According to r2SCAN, RbI2Br (Pnma) has an electronic contribution to the dielectric constant from r2SCAN of 4.36.
According to r2SCAN, BaSnS2 (P2_1/c) has an electronic contribution to the dielectric constant from r2SCAN of 6.48.
At the r2SCAN level, RbTa(BO3)2 (R-3) shows an electronic contribution to the dielectric constant from r2SCAN of 3.18.
According to r2SCAN, Hg2P3Cl (C2/c) has an electronic contribution to the dielectric constant from r2SCAN of 10.00.
According to r2SCAN, HgSb2O6 (P-31m) has an electronic contribution to the dielectric constant from r2SCAN of 4.41.
According to r2SCAN, RbCuBr2 (P4_2/m) has an electronic contribution to the dielectric constant from r2SCAN of 2.62.
According to r2SCAN, GaSe (P-3m1) has an electronic contribution to the dielectric constant from r2SCAN of 6.83. As measured, GaSe (phase not stated) has an electronic permittivity of 7 (single crystal, optical dielectric constant).
At the r2SCAN level, AcBr3 (P63/m) shows an electronic contribution to the dielectric constant from r2SCAN of 3.76.
At the r2SCAN level, RbAg3Te2 (C2/m) shows an electronic contribution to the dielectric constant from r2SCAN of 7.95.
According to r2SCAN, Ca2AsCl (R-3m) has an electronic contribution to the dielectric constant from r2SCAN of 5.27.
According to r2SCAN, Rb2O2 (Immm) has an electronic contribution to the dielectric constant from r2SCAN of 2.59.
According to r2SCAN, WSi2N4 (P6_3/mmc) has an electronic contribution to the dielectric constant from r2SCAN of 6.61.
At the r2SCAN level, Ca3AsBr3 (Pm-3m) shows an electronic contribution to the dielectric constant from r2SCAN of 4.64.
According to r2SCAN, CsSi4(SeH)3Se7 (R3) has an electronic contribution to the dielectric constant from r2SCAN of 3.96.
At the r2SCAN level, CaY2Se4 (I-42d) shows an electronic contribution to the dielectric constant from r2SCAN of 7.85.
According to r2SCAN, Hg3(BO3)2 (R-3c) has an electronic contribution to the dielectric constant from r2SCAN of 3.85.
According to r2SCAN, Ag2BeGeTe4 (I-4) has an electronic contribution to the dielectric constant from r2SCAN of 11.31.
At the r2SCAN level, ZnSb2O6 (P4_2/mnm) shows an electronic contribution to the dielectric constant from r2SCAN of 4.21.
According to r2SCAN, CdSnGeS4 (I-4) has an electronic contribution to the dielectric constant from r2SCAN of 8.57.
At the r2SCAN level, In2Al2Si3O10 (Fdd2) shows an electronic contribution to the dielectric constant from r2SCAN of 2.95.
According to r2SCAN, BaTaO2N (P4mm) has an electronic contribution to the dielectric constant from r2SCAN of 5.40.
According to r2SCAN, Ti(SeO3)2 (Pa-3) has an electronic contribution to the dielectric constant from r2SCAN of 4.07.
According to r2SCAN, Cs2PoBr6 (P-3m1) has an electronic contribution to the dielectric constant from r2SCAN of 3.82.
According to r2SCAN, CoScO3 (R3c) has an electronic contribution to the dielectric constant from r2SCAN of 7.97.